At the r2SCAN+rVV10 level, MgNi2Sn4 (I4/mcm) shows a net magnetic moment of 0.0 μB per atom.